formula	symmetry	method	remark	result
HfSn2S6	R-3	r2SCAN+D3(BJ)	-	hole eff. mass (directional harmonic avg.) 0.717 m_e
tetragonal BeLi2SiTe4	#82	DFT (r2SCAN)	-	hole eff. mass (directional harmonic avg.) 0.385 m_e
monoclinic K5H3F2	#12	DFT (PBEsol)	doubtful	hole eff. mass (directional harmonic avg.) 1.792 m_e
orthorhombic Cs2CaI3Cl	#71	r2SCAN+D3(BJ)	doubtful	hole eff. mass (directional harmonic avg.) 1.541 m_e
trigonal cadmium metaphosphate	#162	DFT (PBEsol)	-	hole eff. mass (directional harmonic avg.) 1.361 m_e; VRH shear modulus G 88.22 GPa; E_VRH 227.3 GPa; c11 437.9 GPa; c12 152.5 GPa
tetragonal Cd3Be2SeTe4	#119	DFT (PBEsol)	-	hole eff. mass (directional harmonic avg.) 0.215 m_e; VRH shear modulus G 19.56 GPa; E_VRH 51.89 GPa; c11 78.49 GPa; c12 27.26 GPa
monoclinic K2HfCl2I4	#12	LAK	-	hole eff. mass (directional harmonic avg.) 0.988 m_e
Ba2PtO4	Pbam	r2SCAN+rVV10	-	hole eff. mass (directional harmonic avg.) 2.369 m_e